crystal & symmetry & system & functional & remark & result \\
\hline
biaxially strained (+3.0%) clean Si(001)-(2×1) & - & reaction Al (adatom) + Si (top layer) → Al (top layer) + Si (adatom) (incorporation of an adatom), 2.51 nm² surface cell & r2SCAN+rVV10 & a bare dimer is flat rather than buckled in some state; includes a rearrangement of the surface; on this stretched face a flat dimer may be lower & average Al adatom–substrate bond length 2.55 Å \\
ferroelectric lithium metatantalate & - & gadolinium on the lithium site & HSE06 & - & nearest-neighbour Gd–O distance, charge state +2 2.19 Å; off-centre displacement of the Gd atom at charge +2 0.42 Å \\
aqueous cleavage of the Si-N bond of Si(OSi(OH)3)(OH)2-NHSiH3 (a cluster model of nitride with silica on it) by HF2⁻ & - & microsolvated by 3 extra waters, 1 mol/L etchant, associative route & r2SCAN-D4/SMD//B3LYP-D4 & this method missed its lab check; the change with temperature is unreliable; ωB97M-V's Si-N barriers are far below those from measured etch rates & log₁₀(k_TST/s⁻¹) per bond (80 °C, [etchant] = 1 M) 6.7 \\
isolated neutral Co–Au atom pair & - & lowest-lying state found, taken as positive with the positive pole at Au & scalar-relativistic r2SCAN & - & dipole moment with the atoms 0.35 Å apart 1.57 D; dipole moment with the atoms 0.4 Å apart 2.70 D; dipole moment with the atoms 0.45 Å apart 3.07 D; dipole moment with the atoms 0.5 Å apart 2.50 D; dipole moment with the atoms 0.6 Å apart 0.15 D; dipole moment with the atoms 0.7 Å apart 0.61 D \\
beta-zirconium monosilicide & - & - & rev-vdW-DF2 & - & top of the phonon spectrum, neglecting LO/TO splitting 410 cm^-1; zero-point vibrational energy 0.046 eV per atom; molar vibrational entropy at 298 K (per mole of formula units) 48.2 J/(mol K) \\
gas-phase dissociative electron attachment e⁻ + BCl2(OSiMe3) → BCl2 + OSiMe3⁻ & - & - & r2SCAN-D4//ωB97X-D3(BJ) & not checked against measurements & 0 K thermochemical limit for the reaction 3.37 eV \\
the reaction AlH(CH3)2Cl* + Ti(CH3)Cl2* → Ti(CH3)2Cl2* + AlH(CH3)Cl* on Al-terminated γ-TiAl(110) & - & - & rev-vdW-DF2 & this method puts whole depositions too far uphill; a bond is so stretched that an adsorbate may be little more than its pieces & ΔE_r (each adsorbed species calculated separately) -0.36 eV \\
gaseous InMe2(CH2tBu) & - & name: dimethyl(neopentyl)indium & binary-encounter-Bethe (BEB) theory on Hartree-Fock orbitals with an ωB97M-V threshold & not checked against measurements & total electron-impact ionization cross section at 10 eV 0.317 Å²; total electron-impact ionization cross section at 12 eV 0.984 Å²; total electron-impact ionization cross section at 15 eV 2.93 Å²; total electron-impact ionization cross section at 20 eV 8.19 Å²; total electron-impact ionization cross section at 30 eV 15.7 Å²; total electron-impact ionization cross section at 50 eV 22.1 Å² \\
gold dialuminide & Fm-3m, cubic & C bound to the Al vacancy, C next to 4 Al and 1 Au, host Au displaced off the lattice sites, including the vacancy's formation, C taken from CH4 with release of H2, removed Al referred to the pure element & r²SCAN & not checked against measurements & solution energy E_sol excluding zero-point energy 5.10 eV; ZPE-corrected solution energy 4.51 eV \\
dissociation of CHI2 into CI2 and H in the gas phase & - & - & PBE0-D3(BJ)//ωB97X-D3(BJ) & not checked against measurements & bond dissociation energy D_0 3.94 eV \\
the gas-phase reaction Zr(SiH3)Cl3 → ZrCl3 + SiH3 & - & - & a collision-limit estimate on ωB97M(2)//PBE0-D3(BJ) & not checked against measurements & maximum possible log10 k∞ at 200 °C, k∞ in s⁻¹ -7.1; maximum possible log10 k∞ at 300 °C, k∞ in s⁻¹ -2.7; maximum possible log10 k∞ at 400 °C, k∞ in s⁻¹ 0.3 \\
ZnO in the NaCl (B1) structure containing 33.3% cadmium on the metal sites & - & stress-free, Zn32Cd16O48 SQS supercell, one configuration & LDA & the same calculation in r2SCAN+rVV10 missed its lab check & total energy relative to the wurtzite structure 148.8 meV per formula unit \\
Si(100)-(2×1), with one H on each dimer atom & - & dicarbonyl(methylcyclopentadienyl)(nitrosyl)molybdenum adsorbed, 1.18 nm² cell, gas at 10 Pa & transition-state theory on rev-vdW-DF2//r2SCAN+rVV10 & not checked against measurements & log₁₀ of the equilibrium fractional surface coverage of the undissociated molecule at 250 °C, reactions excluded -9.5 \\
thermal atomic layer deposition of IrSi from sequential IrCl(CO)3 and SiH4 pulses on the silicon-terminated IrSi(011) surface (lattice parameters b < a < c) & - & doses: 10 Pa for 2 s then 100 Pa for 10 s, with 5 s purges & a mean-field microkinetic model on RPBE//rev-vdW-DF2 (worse than guessing on published processes) & this model missed its lab check; growth from the precursor alone may be false; the model has no sink for the precursor's carbon, so any that stays limits growth; no sign that the precursor is stable; some by-products' volatility is assumed; a dose's limit may be the assumed depth at some temperatures & top of the ALD temperature window over a 50 to 400 °C sweep 225 °C \\
amorphous In-Ga-Zn oxide (In:Ga:Zn = 2:1:2) & - & 12 O atoms (those within 4 Å of the defect) at interstitial H (charge -1; as H on metal; nearest metals In at 1.8 Å, In at 2.0 Å, In at 3.0 Å, Ga at 3.0 Å and Zn at 3.2 Å) & r²SCAN & not checked against measurements; a learned potential made the glass; usually not the lowest form at this charge; without the cell's charged background, about 0.2 eV higher per unit of positive charge & average initial-state O 1s BE shift vs. the same atoms in the defect-free cell -0.21 eV \\
amorphous Ga-Zn-O with Ga:Zn = 5:1 & - & Ga atom (with a share of the trapped electrons; neighbours O at 1.88, 1.91 and 2.01 Å; nearest metal Ga at 2.64 Å; 1.57 Å from the defect) at an O vacancy (charge 0; the missing O was bonded to 3 Ga; nearest metals Ga at 1.6 Å, Ga at 1.6 Å, Ga at 2.3 Å, Ga at 3.3 Å and Ga at 3.7 Å) & r²SCAN & such values missed their lab check; a learned potential made the glass & gallium-71 quadrupolar coupling C_Q -22.4 MHz; asymmetry parameter of the nuclear quadrupole interaction 0.82 \\